Calculated properties

OH/H2O-terminated GaN(0001) (3:1, one ligand on every top Ga) after HCl adsorption at 5.7 nm⁻², 1.05 nm² cell
functional: HSE06//r2SCAN+rVV10
remark: a rebuilt layer, which a real surface needn't reach; the polar slab has an unscreened field; the starting surface has a lower form
conduction band edge of the slab's upper half on the absolute (vacuum) scale: -4.25 eV